formula & symmetry & case & method & remark & CBM depth below vacuum [eV] \\
\hline
MgSn$_{3}$O$_{4}$ & I4mm & free-standing 2D crystal, 2-layer & DFT-LDA & doubtful & 3.82 \\
ReAg$_{2}$Cl$_{6}$ & R-3 & free-standing 2D crystal, 1-layer & rev-vdW-DF2 & - & 5.73 \\
(100)-oriented Ge$_{4}$Si surface & C2/m & H-terminated 11.5 Å slab & DFT-LDA & - & 3.47 \\
(11-20)-oriented InGaAlAs$_{3}$ surface & P3m1 & 6.2 Å slab & GGA-PBEsol & - & 4.83 \\
Cd2HgSeTe2 & P3m1 & (11-20) surface, 6.7 Å film & DFT-LDA & - & 4.31 \\
(010)-oriented Au$_{2}$O$_{3}$ surface & Fdd2 & 9.6 Å slab & GGA-PBEsol & - & 6.34 \\
(110)-oriented zinc-blende SiGe surface & - & H-terminated 9.8 Å slab & PBE0@PBE & - & 2.87 \\
SnPtSe$_{4}$ & P2$_{1}$/m & free-standing 2D crystal, 2-layer & DFT-LDA & - & 4.92 \\